DFT results

formula & symmetry & method & result \\
\hline
cubic Mn$_{3}$Al & Fm$\bar{3}$m, No. 225 & r2SCAN & bulk modulus 91 GPa \\
hexagonal Na$_{6}$MnO$_{4}$ & P6$_{3}$mc, No. 186 & r2SCAN & theoretical least direct gap 0.75 eV \\
tetragonal CrNbO$_{4}$ & I4$_{1}$md, No. 109 & r2SCAN+rVV10 & formation energy -2.76 eV per atom \\
Tl2Mn5Se6 & F222 & r2SCAN & volume 27.4 Å³ per atom \\